DFT results

Compound	Symmetry	Theory	Remark	Formation energy [eV/atom]
tetragonal InHCl	I4/mmm	WC	-	-0.49
monoclinic AlY3GeO8	Cm	optPBE-vdW	doubtful: it includes the strain energy of another functional's geometry	-3.03